Q: What does rev-vdW-DF2 give for the reaction HCOOH* → COOH* + H* on Ru(10-15) precovered with 1.2 DMBD per nm² (1.69 nm² cell, dmbd: 2,3-dimethylbutadiene) (remark: this method missed its lab check on clean surfaces' barriers; any barrier to entering the layer is left out)?
A: The energy of the transition state relative to the gas-phase reactant is -0.85 eV.

Q: What does optB88-vdW//rev-vdW-DF2 give for CH3CH2OH* → CH3CHOH* + H* on Rh(111) with 2.5 Me-amd per nm² (1.57 nm² cell, Me-amd: N,N'-dimethylacetamidinate) (remark: the same calculation in rev-vdW-DF2 missed its lab check on clean surfaces' barriers; any barrier to entering the layer is left out)?
A: The energy of the transition state relative to the gas-phase reactant is -0.06 eV.

Q: What does r²SCAN+rVV10//rev-vdW-DF2 give for the reaction AlH(CH3)2* → Al(CH3)2* + H* on Al-terminated γ-TiAl(110) precovered with 7.3 Br per nm² (1.37 nm² cell) (remark: the same calculation in rev-vdW-DF2 missed its lab check on clean surfaces' barriers; the layer has a lower arrangement that the search missed; the barrier may be too high, as the path starts above the reactants' lowest state; the saddle has no imaginary mode on a rigid slab; the surface itself rearranges; may include a further rebuilding of the surface; any barrier to entering the layer is left out; the slab's lower magnetic state isn't used)?
A: The energy of the transition state relative to the gas-phase reactant is -0.75 eV.

Q: What does RPBE//rev-vdW-DF2 give for the fragmentation of surface-bound Co(CH2CHCH2)(CO)3 into Co(CH2CHCH2)(CO)2 and CO adsorbates on Si-terminated CoSi2(111) after preadsorption of 6.1 × 10¹⁴ Co atoms/cm² (1.49 nm² cell) (remark: the barrier may be far too high, as the path may not begin at the reactant's lowest pose)?
A: The energy of the transition state relative to the gas-phase reactant is -0.43 eV.

Q: What does optB88-vdW//rev-vdW-DF2 give for the surface reaction CH3CH(CH3)OH_ads → CH3C(CH3)OH_ads + H_ads on Mo(110) with 10.7 × 10¹⁴ cm⁻² of preadsorbed F (1.12 nm² cell) (remark: the same calculation in rev-vdW-DF2 missed its lab check on clean surfaces' barriers; the layer has a lower arrangement that the search missed; the barrier may be too high, as the path starts above the reactants' lowest state; the barrier may be too low, as DFT didn't follow the whole path; any barrier to entering the layer is left out)?
A: The energy of the transition state relative to the gas-phase reactant is 0.05 eV.

Q: What does RPBE//rev-vdW-DF2 give for the reaction SiH3N(CH3)2* → N(CH3)2* + SiH3* on Si-terminated Mo3Si(110) precovered with 3.7 N(CH3)2 per nm² (1.35 nm² cell) (remark: the layer rearranges into a higher form than its reference, and a lower one may exist; the search may have missed a lower arrangement of the layer; any barrier to entering the layer is left out)?
A: The energy of the transition state relative to the gas-phase reactant is 1.73 eV.

Task: estimate the optB88-vdW//rev-vdW-DF2 result for the reaction Al(hfac)Cl2* → AlCl2* + hfac* on Al/Cu-terminated θ-CuAl2(101) (hfac: hexafluoroacetylacetonate) (remark: the same calculation in rev-vdW-DF2 missed its lab check; DFT didn't follow the whole path).
Answer: energy of the transition state relative to the gas-phase reactant -0.89 eV

Task: estimate the optB88-vdW//rev-vdW-DF2 result for the conversion of adsorbed (CH3)2NNH2 to adsorbed CH3N(CH2)NH2 plus adsorbed hydrogen on Ir(111) covered beforehand by 1.9 hfac per nm² (1.61 nm² cell, hfac: hexafluoroacetylacetonate) (remark: the same calculation in rev-vdW-DF2 missed its lab check on clean surfaces' barriers; any barrier to entering the layer is left out).
Answer: energy of the transition state relative to the gas-phase reactant -1.39 eV

Q: What does rev-vdW-DF2 give for Rh(CH2CHCH2)(CO)2* dissociation to Rh(CO)2* + CH2CHCH2* on Rh-precovered RhAl(110) (Al/Rh termination, 15.8 Rh adatoms nm⁻²) (1.01 nm² cell) (remark: this method missed its lab check on clean surfaces' barriers; the saddle is mainly another motion than the bond's breaking)?
A: The energy of the transition state relative to the gas-phase reactant is -2.40 eV.

Task: estimate the optB88-vdW//rev-vdW-DF2 result for the reaction H2* → 2 H* on Al-terminated Al3Ti(110) precovered with 11.4 Cl per nm² (1.4 nm² cell) (remark: the same calculation in rev-vdW-DF2 missed its lab check on clean surfaces' barriers; the layer has a lower arrangement that the search missed; the barrier may be far too high, as the path may not begin at the reactant's lowest pose; the surface itself rearranges; may include a further rebuilding of the surface; a lower path may have been missed; DFT didn't follow the whole path).
Answer: energy of the transition state relative to the gas-phase reactant 0.77 eV

Task: estimate the r²SCAN+rVV10//rev-vdW-DF2 result for ScCl3* → ScCl2* + Cl* on Al/Sc-terminated Al3Sc(111) with 8.6 preadsorbed CH3 per nm² (1.16 nm² cell) (remark: the same calculation in rev-vdW-DF2 missed its lab check on clean surfaces' barriers; any barrier to entering the layer is left out; only an estimate, as no saddle converged).
Answer: energy of the transition state relative to the gas-phase reactant 0.19 eV

Q: What does RPBE//rev-vdW-DF2 give for the reaction Co(iPr-amd)2* → Co(CH3CH(CH2)NC(CH3)NCH(CH3)CH3)(iPr-amd)* + H* on Co/Si-terminated CoSi(100) precovered with 5.1 Cl per nm² (1.56 nm² cell, iPr-amd: N,N'-diisopropylacetamidinate) (remark: the surface itself rearranges; the layer rearranges into a higher form than its reference, and a lower one may exist; may be bound too weakly, as this method favours another spin)?
A: The energy of the transition state relative to the gas-phase reactant is 5.63 eV.

Task: estimate the r²SCAN+rVV10//rev-vdW-DF2 result for the reaction Ni(CH2CHCH2)(Cp)* → Ni(cyclo[CCHCHCHCH])(CH2CHCH2)* + H* on Si-terminated NiSi2(111) precovered with 5.2 CH2CHCH2 per nm² (1.15 nm² cell) (remark: the same calculation in rev-vdW-DF2 missed its lab check on clean surfaces' barriers; the layer has a lower arrangement that the search missed; the saddle has no imaginary mode on a rigid slab; the surface itself rearranges; counts from the reactant's rearranged layer; the search may have missed a lower arrangement of the layer; a lower path may have been missed).
Answer: energy of the transition state relative to the gas-phase reactant 2.01 eV

Task: estimate the RPBE//rev-vdW-DF2 result for the reaction HF* → F* + H* on Si-terminated TaSi2(10-12) precovered with 19.6 F per nm² (1.53 nm² cell) (remark: the layer has a lower arrangement that the search missed; the surface itself rearranges; counts from the reactant's rearranged layer; the top may be too high, as its layer is in a higher form than the reactant's; may include a further rebuilding of the surface; a lower path, on which other bonds change too, may exist).
Answer: energy of the transition state relative to the gas-phase reactant 2.25 eV

Q: What does RPBE//rev-vdW-DF2 give for MoF6(ads) → MoF5(ads) + F(ads) on Si-terminated tetragonal MoSi2(112), N(CH3)2-precovered at 3.2 nm⁻² (1.24 nm² cell) (remark: any barrier to entering the layer is left out; the saddle is mainly another motion than the bond's breaking)?
A: The energy of the transition state relative to the gas-phase reactant is -0.66 eV.

Task: estimate the RPBE//rev-vdW-DF2 result for the reaction SiCl4* → SiCl3* + Cl* on Ni/Si-terminated NiSi(111) precovered with 6.9 CO per nm² (1.16 nm² cell) (remark: the surface itself rearranges).
Answer: energy of the transition state relative to the gas-phase reactant 2.94 eV and energy of the transition state less that on the clean surface, both relative to the gas 1.90 eV